First-principles data

r2SCAN on HSE06 geometries gives a pair made of an O atom occupying a N lattice site and a Li atom occupying an Al lattice site in 2H-AlN (charge 0, spin 1/2, about Cs symmetry, nucleus: Al with 4 N at 1.87 to 1.91 Å, 1.89 Å from the atom with the most spin, mean of 2 alike) (remark: the isotropic part lacks core polarization) an a_iso(²⁷Al) of -25.1 MHz and a ²⁷Al anisotropic hyperfine constant b (A∥ = a + 2b) of 0.68 MHz. HSE06 hybrid DFT predicts that Ca on Al's site next to N on O's site in α-Al2O3 [R-3c] (charge +1, spin 1/2, about C1 symmetry, nucleus: Al with 6 O at 1.80 to 2.03 Å, 3.47 Å from the atom with the most spin) (remark: this charge is never the stable one; the isotropic part lacks core polarization) has an a_iso(²⁷Al) of -5.07 MHz and a ²⁷Al anisotropic hyperfine constant b (A∥ = a + 2b) of 1.20 MHz.